Computed values

ULi2Br6 (space group P-31c, No. 163), two-dimensional crystal, 1L by HISS (remark: not the ground state) => electron affinity (EA) 4.26 eV
TiVO$_4$ (titanium vanadium oxide) (space group Pmc2$_1$, No. 26), (010) face, 8.7-Å-thick slab by DFT-r2SCAN => ionization energy 5.58 eV